Simulation summary

Compound  Space group  Functional  RPA formation energy per P atom [eV]
MgNi3P2  C2/m  derived from the RPA on formation and cohesion (on r2SCAN's orbitals)  -1.62